Calculated properties

compound & space group & case & functional & remark & result \\
\hline
ordered Hf$_{0.5}$Zr$_{0.5}$O$_2$ & Pmmn & (100) slab, film thickness 7.2 Å & PBE & doubtful: it includes the strain energy of another functional's geometry & surface energy per unit area 1.02 J/m2 \\
GeSb2Te4 & R-3m & (10-11) surface, 7.3 Å film & PET-OMat-S (machine-learned potential) & - & surface energy per unit area 0.16 J/m2 \\
ordered ZrGe$_{0.5}$Si$_{0.5}$O$_4$ & Pm & - & vdW-DF2 & - & ΔE$_f$ -2.81 eV per atom \\
pyrite-type RhTe$_2$ & - & substitutional P on the Te site, substituted fraction x = 1/16 & AM05 & - & density of states N(E) averaged over approximately E$_F$ ± 0.4 eV 0.594 states/eV per atom \\
MnNi$_2$In intermetallic & Fm-3m & neutral vacant Mn site, 32-site supercell & r²SCAN & - & density of states N(E) averaged over approximately E$_F$ ± 0.4 eV 0.539 states/eV per atom; spin polarization around the Fermi energy -36.91 %; total spin moment m$_s$ of the cell 36.11 μ_B; max. atomic spin moment m$_s$ 3.922 μ_B \\
AuSn$_2$ intermetallic & Pbca & neutral Sn on the Au site, 24-site supercell & PBEsol & - & density of states N(E) averaged over approximately E$_F$ ± 0.4 eV 0.377 states/eV per atom \\
PtHg$_2$GaPb$_2$ intermetallic & R-3m & neutral Pt on the Ga site, 24-site supercell & LDA & - & density of states N(E) averaged over approximately E$_F$ ± 0.4 eV 0.412 states/eV per atom \\
titanium tin selenide (TiSnSe$_4$) & P3m1 & substitutional Cr on the Sn site, substituted fraction x = 1/4 & SevenNet-0 (machine-learned potential) & doubtful: it includes the strain energy of another functional's geometry & substitutional energy -0.73 eV \\